[r2SCAN] C-doped asymmetric (8 -9 1 5)/(4 -3 -1 -15) grain boundary (86°) in hcp Ru, lowest arrangement found, 1.93 solute atoms per nm²: d_min(C-Ru) = 1.97 angstrom, average Bader charge of the carbon solutes = -0.85 e, mean atomic volume of the C solutes from Voronoi tessellation = 9.7 Å^3